amorphous In-Ga-Zn-O (In:Ga:Zn = 3:2:1), O atom (neighbours Ga at 1.96 Å (which has 5 O), Zn at 1.97 Å (4 O), Zn at 2.04 Å (5 O), In at 2.32 Å (6 O)), sample 3, generated by quenching, no defect introduced, smeared by 1 eV, energy axis anchored to the peak position measured for ZnO
functional: r2SCAN with half a core hole
remark: such values missed their lab check; a learned potential made the glass
E_onset (O K-edge, σ = 0.25 Mb): 531.62 eV
E_centroid (O K-edge XAS, 528–548 eV): 539.00 eV
energy position of peak 1 of 3 in the O K-edge X-ray absorption near-edge structure: 533.8 eV
O K-edge NEXAFS peak energy (2nd peak out of 3): 540.7 eV
O K-edge XANES peak position (peak 3 of 3): 544.9 eV

Ga-Zn-O in the amorphous phase (Ga:Zn at. ratio 5:1), O atom (neighbours Ga at 1.81 Å (which has 4 O), Zn at 1.96 Å (4 O), Zn at 2.13 Å (6 O)), sample 5, generated by quenching, no defect introduced, smeared by 1 eV, energy axis anchored to the peak position measured for ZnO
functional: r2SCAN with half a core hole
remark: such values missed their lab check; a learned potential made the glass
E_onset (O K-edge, σ = 0.25 Mb): 531.73 eV
E_centroid (O K-edge XAS, 528–548 eV): 538.47 eV
energy position of peak 1 of 3 in the O K-edge X-ray absorption near-edge structure: 537.2 eV
O K-edge NEXAFS peak energy (2nd peak out of 3): 539.5 eV
O K-edge XANES peak position (peak 3 of 3): 545.8 eV

amorphous In-Ga-Zn oxide (In:Ga:Zn = 2:1:2), O atom (neighbours Zn at 1.92 Å (which has 4 O), Zn at 1.95 Å (4 O), Zn at 1.96 Å (4 O), In at 2.13 Å (5 O)), defect-free, quenched sample 5, 1 eV broadening, energy scale calibrated to ZnO's measured peak
functional: LAK with a full core hole on r2SCAN geometries
remark: such values missed their lab check; a learned potential made the glass
E_onset (O K-edge, σ = 0.25 Mb): 532.17 eV
E_centroid (O K-edge XAS, 528–548 eV): 538.96 eV
energy position of peak 1 of 4 in the O K-edge X-ray absorption near-edge structure: 533.9 eV
O K-edge NEXAFS peak energy (2nd peak out of 4): 537.0 eV
O K-edge XANES peak position (peak 3 of 4): 539.2 eV
position of the 4th of 4 absorption peaks at the O K edge: 544.1 eV

non-crystalline In₂O₃, O atom (neighbours In at 2.06 Å (which has 5 O), In at 2.15 Å (5 O), In at 2.20 Å (5 O), In at 2.33 Å (6 O)), sample 6, generated by quenching, no defect introduced, smeared by 1 eV, energy axis anchored to the peak position measured for ZnO
functional: LAK with a full core hole on r2SCAN geometries
remark: such values missed their lab check; a learned potential made the glass
E_onset (O K-edge, σ = 0.25 Mb): 531.51 eV
E_centroid (O K-edge XAS, 528–548 eV): 538.32 eV
energy position of peak 1 of 2 in the O K-edge X-ray absorption near-edge structure: 533.1 eV
O K-edge NEXAFS peak energy (2nd peak out of 2): 538.3 eV

amorphous In-Ga-Zn oxide (In:Ga:Zn = 2:1:3), O atom (neighbours Ga at 1.79 Å (which has 4 O), In at 2.13 Å (5 O), In at 2.17 Å (4 O); 2.68 Å from the defect) at an O vacancy (charge 0; the missing O was bonded to 1 In, 2 Ga and 1 Zn; nearest metals Ga at 1.5 Å, In at 1.9 Å, Zn at 2.0 Å, Ga at 2.4 Å and In at 3.2 Å), 1 eV broadening, energy scale calibrated to ZnO's measured peak
functional: r2SCAN with half a core hole
remark: such values missed their lab check; a learned potential made the glass
E_onset (O K-edge, σ = 0.25 Mb): 531.42 eV
E_centroid (O K-edge XAS, 528–548 eV): 538.64 eV
energy position of peak 1 of 4 in the O K-edge X-ray absorption near-edge structure: 533.0 eV
O K-edge NEXAFS peak energy (2nd peak out of 4): 535.1 eV
O K-edge XANES peak position (peak 3 of 4): 538.6 eV
position of the 4th of 4 absorption peaks at the O K edge: 541.5 eV

amorphous In-Ga-Zn-O (In:Ga:Zn = 1:2:1), O atom (of a hydroxyl; neighbours Zn at 2.06 Å (which has 4 O), In at 2.20 Å (6 O), In at 2.32 Å (6 O); H at 0.983 Å; 0.98 Å from the defect) at interstitial H (charge +1; as a hydroxyl; nearest metals Zn at 2.4 Å, Ga at 2.4 Å, In at 2.6 Å, In at 2.6 Å and In at 2.7 Å), 1 eV smearing, energy calibration from the experimental ZnO peak position
functional: LAK with a full core hole on r2SCAN geometries
remark: such values missed their lab check; a learned potential made the glass
E_onset (O K-edge, σ = 0.25 Mb): 533.97 eV
E_centroid (O K-edge XAS, 528–548 eV): 539.08 eV
energy position of peak 1 of 2 in the O K-edge X-ray absorption near-edge structure: 536.3 eV
O K-edge NEXAFS peak energy (2nd peak out of 2): 538.4 eV

Ga-Zn-O in the amorphous phase (Ga:Zn at. ratio 1:2), O atom (neighbours Ga at 1.87 Å (which has 4 O), Zn at 1.90 Å (4 O), Zn at 2.03 Å (4 O); 3.64 Å from the defect) at an O vacancy (charge 0; the missing O was bonded to 1 Ga and 2 Zn; nearest metals Zn at 1.3 Å, Ga at 1.6 Å, Zn at 2.2 Å, Zn at 3.4 Å and Ga at 3.4 Å), 1 eV smearing, energy calibration from the experimental ZnO peak position
functional: r2SCAN with half a core hole
remark: such values missed their lab check; a learned potential made the glass
E_onset (O K-edge, σ = 0.25 Mb): 532.02 eV
E_centroid (O K-edge XAS, 528–548 eV): 538.75 eV
energy position of peak 1 of 3 in the O K-edge X-ray absorption near-edge structure: 534.4 eV
O K-edge NEXAFS peak energy (2nd peak out of 3): 537.0 eV
O K-edge XANES peak position (peak 3 of 3): 540.9 eV

amorphous InGaZnO4 (cooled at 3 K/ps), O atom (neighbours Ga at 1.84 Å (which has 4 O), Ga at 1.88 Å (4 O), In at 2.09 Å (6 O)), defect-free, quenched sample 7, 1 eV broadening, energy scale calibrated to ZnO's measured peak
functional: LAK with a full core hole on r2SCAN geometries
remark: such values missed their lab check; a learned potential made the glass
E_onset (O K-edge, σ = 0.25 Mb): 532.71 eV
E_centroid (O K-edge XAS, 528–548 eV): 538.70 eV
energy position of peak 1 of 3 in the O K-edge X-ray absorption near-edge structure: 534.4 eV
O K-edge NEXAFS peak energy (2nd peak out of 3): 539.3 eV
O K-edge XANES peak position (peak 3 of 3): 547.2 eV

amorphous In-Ga-Zn-O (In:Ga:Zn = 2:2:1), random O atom, without defects
functional: LAK with a full core hole on r2SCAN geometries
remark: such values missed their lab check; a learned potential made the glass
mean E_onset at the O K edge (4 sites bonded to 3 In + 1 Ga, threshold 0.25 Mb, broadening 1 eV, calibrated to expt. ZnO peak): 531.72 eV
mean E_onset at the O K edge (6 sites bonded to 3 In + 1 Zn, threshold 0.25 Mb, broadening 1 eV, calibrated to expt. ZnO peak): 531.78 eV
mean E_onset at the O K edge (13 sites bonded to 1 In + 2 Ga, threshold 0.25 Mb, broadening 1 eV, calibrated to expt. ZnO peak): 532.33 eV
arithmetic mean of the oxygen K-edge onsets of the 3 sites with bonds to 1 indium, 2 gallium and 1 zinc atoms (defined at 0.25 Mb, 1 eV spectral broadening, energy axis calibrated with the measured ZnO peak): 532.38 eV
arithmetic mean of the oxygen K-edge onsets of the 8 sites with bonds to 1 indium, 1 gallium and 1 zinc atoms (defined at 0.25 Mb, 1 eV spectral broadening, energy axis calibrated with the measured ZnO peak): 531.69 eV
arithmetic mean of the oxygen K-edge onsets of the 3 sites with bonds to 1 indium, 1 gallium and 2 zinc atoms (defined at 0.25 Mb, 1 eV spectral broadening, energy axis calibrated with the measured ZnO peak): 532.41 eV

amorphous In-Ga-Zn oxide (In:Ga:Zn = 1:3:6), O atom (neighbours Ga at 1.84 Å (which has 4 O), Zn at 1.84 Å (3 O), Ga at 1.87 Å (4 O); 3.2 Å from the defect) at an O vacancy (charge +2; the missing O was bonded to 2 Ga and 1 Zn; nearest metals Ga at 1.8 Å, Zn at 1.9 Å, Ga at 2.7 Å, In at 3.1 Å and Zn at 3.1 Å), 1 eV broadening, energy scale calibrated to ZnO's measured peak
functional: r2SCAN with a full core hole
remark: such values missed their lab check; a learned potential made the glass
E_onset (O K-edge, σ = 0.25 Mb): 532.66 eV
E_centroid (O K-edge XAS, 528–548 eV): 539.08 eV
energy position of peak 1 of 4 in the O K-edge X-ray absorption near-edge structure: 535.2 eV
O K-edge NEXAFS peak energy (2nd peak out of 4): 537.6 eV
O K-edge XANES peak position (peak 3 of 4): 540.8 eV
position of the 4th of 4 absorption peaks at the O K edge: 545.4 eV

amorphous In-Ga-Zn-O (In:Ga:Zn = 2:3:1), O atom (of a hydroxyl; neighbours Ga at 1.91 Å (which has 4 O), Ga at 1.98 Å (5 O), In at 2.50 Å (6 O); H at 0.983 Å; 0.98 Å from the defect) at interstitial H (charge +1; as a hydroxyl; nearest metals Ga at 2.4 Å, Ga at 2.5 Å, Ga at 2.8 Å, Ga at 2.8 Å and In at 3.2 Å), 1 eV smearing, energy calibration from the experimental ZnO peak position
functional: LAK with a full core hole on r2SCAN geometries
remark: such values missed their lab check; a learned potential made the glass
E_onset (O K-edge, σ = 0.25 Mb): 534.64 eV
E_centroid (O K-edge XAS, 528–548 eV): 539.86 eV
energy position of peak 1 of 2 in the O K-edge X-ray absorption near-edge structure: 536.6 eV
O K-edge NEXAFS peak energy (2nd peak out of 2): 540.3 eV

In-Zn-O in the amorphous phase (In:Zn at. ratio 5:1), O atom (neighbours In at 1.99 Å (which has 5 O), In at 2.07 Å (5 O), In at 2.11 Å (5 O)), sample 2, generated by quenching, no defect introduced, smeared by 1 eV, energy axis anchored to the peak position measured for ZnO
functional: r2SCAN with a full core hole
remark: such values missed their lab check; a learned potential made the glass
E_onset (O K-edge, σ = 0.25 Mb): 531.37 eV
E_centroid (O K-edge XAS, 528–548 eV): 538.46 eV
energy position of peak 1 of 5 in the O K-edge X-ray absorption near-edge structure: 533.2 eV
O K-edge NEXAFS peak energy (2nd peak out of 5): 537.9 eV
O K-edge XANES peak position (peak 3 of 5): 540.3 eV
position of the 4th of 5 absorption peaks at the O K edge: 542.9 eV